- NaHf2BO6 in P21/c: DFT-r2SCAN magnetic moment 0.00 μB per atom
- Sc2MnAlBi in P2_1/m: r2SCAN+rVV10 density 5.73 g/cm³, energy above competing phases 158 meV/atom, cohesive energy 4.07 eV/atom, states at Fermi level 0.33 per eV per atom
- CuPtSe2 in P3m1: r2SCAN+rVV10 magnetic moment 0.00 μB per atom
- Cr2VO5 in C2/c: r2SCAN+U magnetic moment 0.03 μB per atom
- NaZnBi in P4/nmm: r2SCAN+rVV10 computed band gap 0.00 eV
- Cs2NaEuF6 in Fm-3m: r2SCAN+rVV10 (remark: the magnetic order is undecided) largest atomic moment 5.88 μB, magnetisation 0.38 T, lead of parallel spins over the best other order 0.0 meV per magnetic atom
- VN(10-14) surface in P6_3/mmc: DFT-r2SCAN surface energy 3.02 J/m²
- NbO2F in C2/c: DFT-r2SCAN density 4.39 g/cm³, cohesive energy 6.28 eV/atom; vs experiment: NbO2F (cubic, Pm-3m): density = 4 g/cm³ (298 K)
- CsRb2As(100) surface in Fm-3m: DFT-r2SCAN surface energy 0.22 J/m²
- YMn2Co in R-3m: DFT-r2SCAN (remark: the magnetic order is undecided) largest atomic moment 3.37 μB, magnetisation 0.00 T, size of the spin polarisation at Fermi level 0.00 %, lead of parallel spins over the best other order -42 meV per magnetic atom
- NiAs-type CoSe in P63/mmc: r2SCAN+rVV10 magnetic moment 0.69 μB per atom
- Ag2HfSiO5 in P2_1/c: DFT-r2SCAN volume 12.7 Å³ per atom
- CaFe3O4 in I-42m: DFT-r2SCAN bulk modulus 134 GPa
- NaSb2Si2O6N in R32: DFT-r2SCAN volume 15.1 Å³ per atom
- NbCo in Pm-3m: DFT-r2SCAN volume 14.6 Å³ per atom
- Ti5Si2O in C2/c: DFT-r2SCAN computed band gap 0.00 eV